DFT results

At the HISS level, a (010) film of BiSb3Te6 (about 8 Å thick (on the ordered crystal's own axes)) shows a conduction band minimum below the vacuum level of 4.20 eV.
According to rVV10, Hf$_2$ZrV$_2$Se$_{10}$ (C2/m, no. 12) has an incompressibility of 37 GPa.
At the r2SCAN level, a Te atom occupying an I lattice site (Te$_{I}$) in SrCaNI (P6$_3$mc, no. 186) (substituted fraction x = 1/8) (remark: doubtful: the moment doesn't fit the electron count, so bands are partly filled on this k-mesh) shows a net spin magnetic moment per cell of 0.776 μB and a largest local magnetic moment (spin contribution) of 0.290 μB.
At the PET-OMAD-S (machine-learned potential) level, ordered Na$_{0.75}$Li$_{0.25}$BC (P$\bar{6}$m2, no. 187) shows a mean atomic volume of 9.1 Å³/atom.
According to r2SCAN, a S atom occupying a N lattice site (S$_{N}$) (next to 1 Hf and 5 Zr) in ordered Hf$_{0.5}$Zr$_{1.5}$N (Amm2, no. 38) (substituted fraction x = 1/8) (remark: doubtful) has a ΔE$_{sub}$ of 1.27 eV.
According to PBEsol, ScTlGeBr6 (P312, trigonal) (remark: without LO-TO splitting) has a maximum zone-center phonon frequency (no LO-TO splitting) of 242 cm^-1.
According to MACE-MPA-0 (machine-learned potential), a H atom occupying a N lattice site (H$_{N}$) in NaCl-type MnN (substituted fraction x = 1/16) (remark: not the ground state) has a ΔE$_{sub}$ of 0.07 eV.
At the HSE12s level, Nb$_7$Ru (100) (I4/mmm, no. 139) (9.1-Å-thick slab) shows a work function φ of 4.52 eV.
At the r2SCAN level, PbFCl-type EuOCl (P4/nmm, no. 129) shows an electronic density of states near the Fermi level (within about 0.4 eV) of 0.588 states/eV per atom, a spin polarisation of the electronic states near the Fermi level of 99.86 % and a largest local magnetic moment (spin contribution) of 5.912 μB.
At the HSEsol level, monoclinic wolframite-type CuWO$_4$ (010) (P2/c, no. 13) (5.5-Å-thick slab) (remark: not the ground state) shows a largest local magnetic moment (spin contribution) of 0.777 μB.
At the BEEF-vdW level, the neutral Cu self-interstitial (Cu$_{i}$) in CuMn$_2$Ge$_2$ (Pmma, no. 51) (30-atom supercell, referenced to the pure elements) (remark: doubtful: it includes the strain energy of another functional's geometry) shows a formation energy E$_f$ of 0.43 eV.
According to r2SCAN, the (11-20) surface of BaLaNi2As2 (P-3m1) (8.2 Å film) has an electronic density of states near the Fermi level (within about 0.2 eV) of 0.942 states/eV per atom.